DFT results

With r2SCAN, we obtain for TiTaPt2 (space group #123) an absorption of a small sphere in water (400 to 700 nm) of 15 μm²/μm³ and an absorption of a small sphere in water (700 to 1350 nm) of 4.8 μm²/μm³. Calculations on Zr2Mo (space group #63) with r2SCAN yield an absorption of a small sphere in water (400 to 700 nm) of 13 μm²/μm³ and an absorption of a small sphere in water (700 to 1350 nm) of 4.5 μm²/μm³. With r2SCAN, we obtain for Sc2Mg3Al2 (space group #65) an absorption of a small sphere in water (400 to 700 nm) of 18 μm²/μm³ and an absorption of a small sphere in water (700 to 1350 nm) of 3.2 μm²/μm³. Calculations on Ag12ZnSn3 (space group #123) with r2SCAN yield an absorption of a small sphere in water (400 to 700 nm) of 21 μm²/μm³ and an absorption of a small sphere in water (700 to 1350 nm) of 1.7 μm²/μm³. With r2SCAN, we obtain for Nb2NiGa3 (space group #194) an absorption of a small sphere in water (400 to 700 nm) of 13 μm²/μm³ and an absorption of a small sphere in water (700 to 1350 nm) of 4.9 μm²/μm³. Calculations on Y5CSe4 (space group #139) with r2SCAN yield an absorption of a small sphere in water (400 to 700 nm) of 19 μm²/μm³ and an absorption of a small sphere in water (700 to 1350 nm) of 18 μm²/μm³. Calculations on Sc2AlSnC (space group #123) with r2SCAN yield an absorption of a small sphere in water (400 to 700 nm) of 13 μm²/μm³ and an absorption of a small sphere in water (700 to 1350 nm) of 6.0 μm²/μm³. Calculations on AuZn3 (space group #59) with r2SCAN yield an absorption of a small sphere in water (400 to 700 nm) of 9.6 μm²/μm³ and an absorption of a small sphere in water (700 to 1350 nm) of 4.0 μm²/μm³. With r2SCAN, we obtain for MgPd3Sn (space group C2/c) an absorption of a small sphere in water (400 to 700 nm) of 31 μm²/μm³ and an absorption of a small sphere in water (700 to 1350 nm) of 4.8 μm²/μm³. With r2SCAN, we obtain for CaIr2Sb2 (space group #129) an absorption of a small sphere in water (400 to 700 nm) of 23 μm²/μm³ and an absorption of a small sphere in water (700 to 1350 nm) of 6.4 μm²/μm³. Calculations on Y2Co3Ru (space group #194) with r2SCAN yield an absorption of a small sphere in water (400 to 700 nm) of 11 μm²/μm³ and an absorption of a small sphere in water (700 to 1350 nm) of 4.3 μm²/μm³. Calculations on La5RhGa2 (space group #55) with r2SCAN yield an absorption of a small sphere in water (400 to 700 nm) of 19 μm²/μm³ and an absorption of a small sphere in water (700 to 1350 nm) of 5.3 μm²/μm³.